Calculated properties

Q: What does DFT-PBE give for rhombohedral InBN₂ (R3m, no. 160)?
A: The D_calc is 5.933 g/cm³, the average nearest-neighbor distance ⟨d_NN⟩ is 1.748 Å, the cell length a is 3.088 Å, the unit cell dimension c is 31.24 Å and the average nearest-neighbor distance at the 4-coordinate B site is 1.766 Å.

Q: What does DFT-PBE give for Al2PSb (F-43m)?
A: The D_calc is 3.393 g/cm³, the average nearest-neighbor distance ⟨d_NN⟩ is 2.485 Å and the cell length a is 11.74 Å.

Task: estimate the DFT-PBEsol result for Ba2TiNbO6 (P4/mmm).
Answer: D_calc 6.512 g/cm³, average nearest-neighbor distance ⟨d_NN⟩ 2.166 Å, cell length a 4.027 Å and average nearest-neighbor distance at the 6-coordinate Ti site 2.011 Å

Q: What does DFT-PBE give for hexagonal MoCo₃ (P6̄m2, no. 187)?
A: The D_calc is 9.285 g/cm³, the average nearest-neighbor distance ⟨d_NN⟩ is 2.501 Å, the cell length a is 2.611 Å, the unit cell dimension c is 8.261 Å and the average nearest-neighbor distance at the 12-coordinate Co site is 2.569 Å.

Q: What does DFT-PBE give for In2GaAlSe6 (P-6m2)?
A: The D_calc is 5.220 g/cm³, the average nearest-neighbor distance ⟨d_NN⟩ is 2.606 Å, the cell length a is 4.235 Å, the unit cell dimension c is 16.39 Å and the average first-shell bond length around the Se site is 2.643 Å.

Q: What does DFT-PBEsol give for trigonal RhCo (P3m1, no. 156) (P3m1 order with 38% unlike pairs)?
A: The D_calc is 11.00 g/cm³, the average nearest-neighbor distance ⟨d_NN⟩ is 2.515 Å, the cell length a is 2.610 Å and the unit cell dimension c is 16.57 Å.

Task: estimate the PBE+D3(BJ) result for monoclinic LiBiCl₄ (C2/m, no. 12).
Answer: D_calc 3.883 g/cm³, average nearest-neighbor distance ⟨d_NN⟩ 2.628 Å, cell length a 11.92 Å, lattice parameter b 3.925 Å, unit cell dimension c 6.635 Å and ∠(a, c) of the conventional cell 99.76 degrees

Q: What does DFT (LDA) give for hexagonal VMoN₂ (P6₃/mmc, no. 194)?
A: The D_calc is 8.076 g/cm³, the average nearest-neighbor distance ⟨d_NN⟩ is 2.081 Å, the cell length a is 2.780 Å, the unit cell dimension c is 10.75 Å and the average nearest-neighbor distance at the 6-coordinate V site is 2.069 Å.

Q: What does DFT-PBE give for trigonal Ti₂HfCN₂ (P3̄m1, no. 164)?
A: The D_calc is 8.205 g/cm³, the average nearest-neighbor distance ⟨d_NN⟩ is 2.176 Å, the cell length a is 3.123 Å, the unit cell dimension c is 7.528 Å and the average nearest-neighbor distance at the 6-coordinate Hf site is 2.204 Å.

Task: estimate the rVV10 result for WO2 (P63/mmc).
Answer: D_calc 10.17 g/cm³, average nearest-neighbor distance ⟨d_NN⟩ 2.066 Å, cell length a 2.859 Å, unit cell dimension c 9.961 Å and average nearest-neighbor distance at the 3-coordinate O site 2.066 Å
Measurements on WO2 (P21/c) find a density of 11.05 g/cm³.

Q: What does DFT-PBEsol give for cubic LuGe₂TaO₆ (Fm3̄m, no. 225)?
A: The D_calc is 7.376 g/cm³, the average nearest-neighbor distance ⟨d_NN⟩ is 2.158 Å, the cell length a is 8.132 Å and the average nearest-neighbor distance at the 6-coordinate Lu site is 2.106 Å.

Q: What does DFT-PBE give for monoclinic TiNbVSi₆ (P2, no. 3)?
A: The D_calc is 4.776 g/cm³, the average nearest-neighbor distance ⟨d_NN⟩ is 2.531 Å, the cell length a is 4.692 Å, the lattice parameter b is 6.517 Å, the unit cell dimension c is 4.714 Å and the ∠(a, c) of the conventional cell is 119.7 degrees.

Q: What does DFT-PBE give for orthorhombic CsAlOS (Pmm2, no. 25)?
A: The D_calc is 3.755 g/cm³, the average nearest-neighbor distance ⟨d_NN⟩ is 2.243 Å, the cell length a is 3.346 Å, the lattice parameter b is 3.874 Å, the unit cell dimension c is 7.093 Å and the average nearest-neighbor distance at the 2-coordinate Al site is 1.881 Å.

Task: estimate the DFT-PBEsol result for rhombohedral Ag₂Ni₃ (R3̄m, no. 166).
Answer: D_calc 10.00 g/cm³, average nearest-neighbor distance ⟨d_NN⟩ 2.513 Å, cell length a 2.658 Å, unit cell dimension c 31.88 Å and average nearest-neighbor distance at the 12-coordinate Ni site 2.582 Å

Q: What does DFT-PBE give for cubic NaPb (Pm3̄m, no. 221)?
A: The D_calc is 6.701 g/cm³, the average nearest-neighbor distance ⟨d_NN⟩ is 3.334 Å, the cell length a is 3.849 Å and the average nearest-neighbor distance at the 8-coordinate Na site is 3.334 Å.

Task: estimate the DFT-PBE result for tetragonal AgCoO₂ (P4/mmm, no. 123) (remark: not the ground state).
Answer: D_calc 7.194 g/cm³, average nearest-neighbor distance ⟨d_NN⟩ 2.177 Å, cell length a 3.079 Å, unit cell dimension c 4.840 Å and shortest Ag nearest-neighbor distance 2.177 Å

Q: What does DFT-PBEsol give for PbSi7 (R3m)?
A: The D_calc is 3.817 g/cm³, the average nearest-neighbor distance ⟨d_NN⟩ is 2.380 Å, the cell length a is 3.942 Å, the unit cell dimension c is 39.16 Å and the average nearest-neighbor distance at the 4-coordinate Pb site is 2.587 Å.

Q: What does DFT-PBEsol give for Nb2TeC (Imm2)?
A: The D_calc is 8.406 g/cm³, the average nearest-neighbor distance ⟨d_NN⟩ is 2.418 Å, the cell length a is 3.186 Å, the lattice parameter b is 3.311 Å, the unit cell dimension c is 12.19 Å and the average nearest-neighbor distance at the 6-coordinate Te site is 2.779 Å.

Q: What does DFT-PBE give for orthorhombic Ba₂InNbO₆ (Amm2, no. 38)?
A: The D_calc is 6.314 g/cm³, the average nearest-neighbor distance ⟨d_NN⟩ is 2.158 Å, the cell length a is 8.426 Å, the lattice parameter b is 5.988 Å, the unit cell dimension c is 6.029 Å and the average nearest-neighbor distance at the 3-coordinate Ba site is 2.848 Å.

Q: What does PBE+D3(BJ) give for monoclinic Sc₄Se₃Te₃ (P2/m, no. 10)?
A: The D_calc is 5.118 g/cm³, the average nearest-neighbor distance ⟨d_NN⟩ is 2.705 Å, the cell length a is 6.841 Å, the lattice parameter b is 3.947 Å, the unit cell dimension c is 9.844 Å and the ∠(a, c) of the conventional cell is 102.6 degrees.

Task: estimate the DFT-r2SCAN result for tetragonal CdZnTe₂ (I4̄2d, no. 122).
Answer: D_calc 5.670 g/cm³, average nearest-neighbor distance ⟨d_NN⟩ 2.699 Å, cell length a 6.352 Å, unit cell dimension c 12.57 Å and shortest Cd nearest-neighbor distance 2.834 Å

Q: What does DFT-PBEsol give for cubic ScCl₂ (Fm3̄m, no. 225)?
A: The D_calc is 3.127 g/cm³, the average nearest-neighbor distance ⟨d_NN⟩ is 2.713 Å, the cell length a is 6.266 Å and the average nearest-neighbor distance at the 4-coordinate Cl site is 2.713 Å.

Q: What does rev-vdW-DF2 give for monoclinic FePSe₃ (C2/m, no. 12)?
A: The D_calc is 5.408 g/cm³, the average nearest-neighbor distance ⟨d_NN⟩ is 2.328 Å, the cell length a is 6.165 Å, the lattice parameter b is 10.72 Å, the unit cell dimension c is 6.378 Å and the ∠(a, c) of the conventional cell is 109.4 degrees.

Q: What does rVV10 give for hexagonal B₂NP (P6̄m2, no. 187)?
A: The D_calc is 2.159 g/cm³, the average nearest-neighbor distance ⟨d_NN⟩ is 1.691 Å, the cell length a is 2.929 Å, the unit cell dimension c is 6.895 Å and the average nearest-neighbor distance at the 3-coordinate B site is 1.691 Å.